- (0001)-oriented α-Al$_{2}$O$_{3}$ with its surface hydroxylated to 15.3 bridging OH per nm², Zn atom (in C2H5Zn; bonded to C, and to 3 O of the surface) of the adsorbed product of the step O-H* + ZnEt2 → O-ZnEt* + C2H6, θ = 0.73 nm⁻²: HSE06 ΔSCF on r²SCAN+rVV10 geometries (remark: its lab check passed, but had no case like this; its calibration, in a metal, may not carry over; the product may have lower forms) core-level Zn 2p3/2 binding energy (from the vacuum level of the adsorbate-free surface, calibrated to one measured line) 1025.65 eV
- gas-phase activation of NH$_{3}$ by Ir(acac)(CO) to give the oxidative-addition product IrH(acac)(NH$_{2}$)(CO), acac: acetylacetonate: ωB97M-V//ωB97X-D3(BJ) Eckart tunneling factor at the highest transition state (100 °C) 1, Eckart tunneling factor at the highest transition state (200 °C) 1, Eckart tunneling factor at the highest transition state (300 °C) 1, Eckart tunneling factor at the highest transition state (400 °C) 1
- amorphous 1:3:6 indium-gallium-zinc oxide, In atom (bonded to 6 O at 2.03 to 2.50 Å), defect-free, melt-quenched sample 4: HSE06 on r²SCAN geometries (remark: such values missed their lab check, which had only other elements; a learned potential made the glass) quadrupole coupling C_Q of ¹¹⁵In -397 MHz
- clean 2×1-reconstructed Si(001) surface, band of the twist of SiH2 bonded to C and Ge (mixed with the rock of CH3 bonded to Si; one mode per cell) at the reacting site after the step SiH3CH3(g) → SiH2CH3* + H* (at neighbouring atoms of two dimers in one row (bare Ge and bare Ge)), cell area 2.4 nm²: DFT-PBEsol (remark: not checked against measurements; the product may have lower forms) infrared intensity (per cell, field normal to the surface) 0.0 km/mol